Calculated properties

DFT-r2SCAN gives ZrTi2Ni2Pd2As4 (space group Pm) a Ni–As nearest-neighbor distance of 2.29 Å, a Pd–As nearest-neighbor distance of 2.48 Å, a Ti–As nearest-neighbor distance of 2.58 Å and a Zr–As nearest-neighbor distance of 2.66 Å.